Q: What does HSE06 give for Li3Lu3Se5S (Cm)?
A: The elastic Debye temperature is 255.9 K.

Q: What does HSEsol give for Hg at the Li position (site 3 of 4) in Li4CuCl5 (No. 160) (1 in 16)?
A: The computed widest gap near the Fermi level is 2.117 eV, the computed gap between filled and empty levels is 0.708 eV, the net spin moment of the cell is 0.996 μB and the largest spin moment on one atom is 0.286 μB.